{"compound": "LiSrCeS3", "space_group": "Pnma, orthorhombic", "method": "r2SCAN shifted to the HSE06 gap", "refractive index na at 589 nm": 2.26, "index of refraction along b at a wavelength of 589 nm": 2.24, "refractive index along the c axis at 589 nm": 2.26}
{"compound": "NaCuCoF5", "space_group": "P-1, triclinic", "method": "r2SCAN+U shifted to the HSE06 gap", "n (λ = 589 nm, E at 43° to b)": 1.47, "refractive index (589 nm, 42° from c)": 1.50, "refractive index at 589 nm in a direction 33° from the a axis": 1.53}
{"compound": "Pb2Zr3S8", "space_group": "C2/m", "method": "r2SCAN+rVV10 shifted to the HSE06 gap", "index of refraction along b at a wavelength of 589 nm": 3.50, "589 nm index of refraction with vibration direction nearly normal to (001)": 3.53, "refractive index at 589 nm in a direction 8° from the a axis": 3.86}
{"compound": "Na2(HPO3F)2·5H2O", "space_group": "C2/c, monoclinic", "method": "r2SCAN+rVV10 shifted to the HSE06 gap", "589 nm index of refraction with vibration direction nearly normal to (001)": 1.43, "index of refraction along b at a wavelength of 589 nm": 1.44, "refractive index at 589 nm in a direction 10° from the a axis": 1.46}
{"compound": "TlCuF5", "space_group": "C2/c, monoclinic", "method": "r2SCAN shifted to the HSE06 gap", "n (λ = 589 nm, E at 6° to b)": 1.63, "refractive index (589 nm, 6° from c)": 1.67, "index of refraction for 589 nm light polarized perpendicular to the bc-plane": 1.97}
{"compound": "TlC3ON3", "space_group": "C2/c", "method": "r2SCAN shifted to the HSE06 gap", "refractive index (589 nm, 61° from c)": 1.94, "index of refraction along b at a wavelength of 589 nm": 2.00, "refractive index at 589 nm in a direction 21° from the a axis": 2.11}
{"compound": "Ti3Sn2O10", "space_group": "Cmm2", "method": "r2SCAN shifted to the HSE06 gap", "refractive index na at 589 nm": 2.27, "index of refraction along b at a wavelength of 589 nm": 2.23, "refractive index along the c axis at 589 nm": 2.40}
{"compound": "Ag3AmF7", "space_group": "Cm, monoclinic", "method": "r2SCAN shifted to the HSE06 gap", "index of refraction along b at a wavelength of 589 nm": 2.07, "refractive index at 589 nm in a direction 56° from the a axis": 2.04, "refractive index (589 nm, 19° from c)": 2.32}
{"compound": "parawollastonite (calcium metasilicate)", "method": "r2SCAN shifted to the HSE06 gap", "refractive index at 589 nm in a direction 36° from the a axis": 1.63, "index of refraction along b at a wavelength of 589 nm": 1.64, "refractive index (589 nm, 42° from c)": 1.64, "measured": "refractive index = 1.63 (wollastonite, monoclinic, at 589 nm, mean index, natural mineral)"}
{"compound": "YAcUO6", "space_group": "P-31c, trigonal", "method": "r2SCAN shifted to the HSE06 gap", "ordinary refractive index at 589 nm": 2.03, "refractive index along the c axis at 589 nm": 1.91}
{"compound": "Ac2O2Se", "space_group": "P-3m1, trigonal", "method": "r2SCAN shifted to the HSE06 gap", "ordinary refractive index at 589 nm": 2.22, "refractive index along the c axis at 589 nm": 2.26}
{"compound": "NaCuRhF6", "space_group": "P4_2nm, tetragonal", "method": "r2SCAN shifted to the HSE06 gap", "ordinary refractive index at 589 nm": 1.75, "refractive index along the c axis at 589 nm": 1.80}